Compound, Symmetry, Theory, Remark, Hole mass (harmonic mean over directions) [m_e]
monoclinic ordered Cd0.75Hg0.25S, #8, r2SCAN+D4, -, 0.315
tetragonal Nb4K2RbCsO12, #139, PBEsol, doubtful, 1.445
rhombohedral TaLi2SbO6, #148, PW91, -, 2.314
monoclinic Na3BSe2S, #9, PBEsol, doubtful, 1.735